According to r2SCAN, Mg2Hf2Pt4SbAs3 in C2 has an average distance from Sb to its 10 nearest neighbors of 2.938 Å and an average distance from As to its 10 nearest neighbors of 2.918 Å.